The (110) surface of Ti2MoPd (Fm-3m) (11.0 Å film) was studied in PBEsol, where its work function equals 4.52 eV.

Within LDA, a carbon dopant on a nitrogen site (C_N) (site 3 of 3) in Al2N5Sc3 (R-3m) (sublattice concentration 1/20) (remark: doubtful: it includes the strain energy of another functional's geometry) is found to have a substitution energy of 4.84 eV.

The (100) surface of SrScPd2Al (I-4m2) (4.3 Å film) was studied in HSE12s+SOC, where its work function equals 2.93 eV.

Within PBEsol, Nb4Mn4Ni4AlGa3 (P-43m) is found to have an energy of formation of -0.23 eV/atom.

a CeGe2Rh2(100) slab (I4/mmm) (d_slab = 4.1 Å) was studied in r2SCAN (remark: doubtful), where its spin polarisation near the Fermi level equals 43.09 % and its largest spin moment on one atom equals 0.801 μB.

Al4EuGeRhSi (I4/mmm) was studied in MACE-MPA-0 (machine-learned potential), where its shear modulus (Hill average) equals 43.80 GPa, its Young's modulus (Hill average) equals 111.0 GPa, its highest zone-centre vibration of the computed cell equals 372.2 cm⁻¹, its energy of mixing from EuRhAl4Si2 and EuRhAl4Ge2 in the P4/mmm structure equals 8.226 meV/atom, its Poisson's ratio (Hill average) equals 0.267 and its longitudinal speed of sound in a polycrystal equals 5.138 km/s.

Experimentally, TiO2 (phase not stated) has a formation enthalpy of -939.7 kJ/mol (298.15 K). Within SCAN, baddeleyite-type titanium(IV) oxide (remark: doubtful: it includes the strain energy of another functional's geometry) is found to have an energy of formation of -3.39 eV/atom.

In the lab, Bi2O2Se (I4/mmm) shows an ionisation energy of 5.1 eV (n-type, valence band level). Within HSE06, the (100) surface of Bi2O2Se (C2/c) (12.4 Å film) is found to have an ionization energy of 4.89 eV.

Within HSE06, AgCu2 (I4/mmm) is found to have a density of states within about 0.4 eV of the Fermi level of 0.203 states/eV per atom.

A neutral yttrium antisite on the magnesium site (Y_Mg) (site 2 of 3) in CaMg5Y4 (P4/mmm) (40-atom simulation cell, with respect to the elemental phases) was studied in HSE06 (remark: doubtful: it includes the strain energy of another functional's geometry), where its defect formation energy equals 0.98 eV.

Measurements on ZnSe0.5Te0.5 (alloy, F-43m) find a band gap of 2.3 eV. Within HSE06, Zn2SeTe (I-42d) is found to have a calculated band gap of 2.13 eV.

Ru10CuRh5Pt4 (P3m1) (far pair) was studied in HSE06 (remark: doubtful: it includes the strain energy of another functional's geometry), where its interaction energy of the pair (negative for attraction) equals -0.024 eV.

A neutral Pd-on-Sc antisite (14-fold site) in Sc4PdAu2Ga (R-3m) (32-atom cell) was studied in HSE06, where its density of states within about 0.4 eV of the Fermi level equals 0.465 states/eV per atom.

A neutral germanium antisite on the bromine site (Ge_Br) (5-fold site) in Ba4Br4Ge (C2/m) (27-atom simulation cell, with respect to the elemental phases) was studied in PET-OMat-S (machine-learned potential), where its defect formation energy equals 4.36 eV.

FeHf2Mn3 (R-3m) was studied in r2SCAN, where its density of states within about 0.4 eV of the Fermi level equals 0.841 states/eV per atom, its spin polarisation near the Fermi level equals 25.11 % and its largest spin moment on one atom equals 2.002 μB.

A (100)-cut slab of Hg5Mn2 (thickness ~10 Å, Au replacing the outermost Hg atoms) was studied in PBEsol, where its mean distance to the nearest neighbour equals 2.760 Å, its height between the outermost atoms equals 8.492 Å and its distance from a replaced site to the nearest atom of the rest of the film equals 2.618 Å.

Within rev-vdW-DF2, tetragonal cerium dicarbide (I4/mmm) is found to have a density of states within about 0.2 eV of the Fermi level of 1.726 states/eV per atom and a mean Fermi velocity of 1.533 10⁵ m/s.

Within LDA, In substituting for Au (site 1 of 3) in Y4Au3Al (Pmm2) (1 in 12) is found to have a density of states within about 0.4 eV of the Fermi level of 0.872 states/eV per atom.

Within r2SCAN, O2SSc6Zr3 (C2/m) is found to have an energy of formation of -1.34 eV/atom.

Ba6Au3Cu9Zn2As10 (P1) (middle pair) was studied in HSE06 (remark: doubtful: it includes the strain energy of another functional's geometry), where its interaction energy of the pair (negative for attraction) equals 0.334 eV.

Within PET-OMat-S (machine-learned potential), Hf2NiTa (P4/mmm) is found to have an energy of formation of -0.19 eV/atom.

Within HSE06, Ca6PdBi2 (P-62m) is found to have a density of states within about 0.2 eV of the Fermi level of 0.508 states/eV per atom.

A phosphorus dopant on an oxygen site (P_O) (next to 2 Ca and 4 Sr) in CaO2Sr (P4/mmm) (sublattice concentration 1/16) was studied in LMBJ, where its net spin moment of the cell equals 1 μB and its largest spin moment on one atom equals 0.426 μB.

Within HISS, Nb12MoAl3 (Pmmm) is found to have a density of states within about 0.4 eV of the Fermi level of 0.742 states/eV per atom.